3C-gallium phosphide, phosphorus vacancy complexed with a magnesium-on-gallium substitution, charge -3, spin 1/2, about Cs symmetry, nucleus: P with 4 Ga at 2.36 to 2.38 Å, 6.27 Å from the atom with the most spin, mean of 2 alike by r²SCAN on HSE06 geometries (remark: the isotropic part lacks core polarization) -> isotropic ³¹P hyperfine coupling constant 46.0 MHz, b(³¹P) (A∥ = a + 2b) 7.07 MHz
zinc-blende InP in F-43m, S on P's site next to a vacancy of In, charge 0, spin 1, about Cs symmetry, nucleus: P with 4 In at 2.56 Å, 4.05 Å from the atom with the most spin, mean of 2 alike by PBEsol on HSE06 geometries (remark: the ground state is unsure; the isotropic part lacks core polarization; in a test radical the isotropic part was over 25% off the all-electron value) -> isotropic ³¹P hyperfine coupling constant 13.7 MHz, b(³¹P) (A∥ = a + 2b) 9.32 MHz
hexagonal gallium nitride, phosphorus-on-nitrogen substitution complexed with a cadmium-on-gallium substitution, charge 0, spin 1/2, about Cs symmetry, nucleus: P with 3 Ga at 2.22 to 2.23 Å and 1 Cd at 2.42 Å, part of the defect and with the most spin by HSE06 (remark: the isotropic part lacks core polarization) -> isotropic ³¹P hyperfine coupling constant 115 MHz, b(³¹P) (A∥ = a + 2b) 198 MHz
low quartz (silica), sulfur-on-oxygen substitution complexed with a phosphorus-on-silicon substitution, charge 0, spin 1/2, about C1 symmetry, nucleus: P with 3 O at 1.59 to 1.63 Å and 1 S at 2.23 Å, part of the defect and with the most spin by r²SCAN on HSE06 geometries (remark: this charge is never the stable one; the isotropic part lacks core polarization) -> isotropic ³¹P hyperfine coupling constant 2775 MHz, b(³¹P) (A∥ = a + 2b) 111 MHz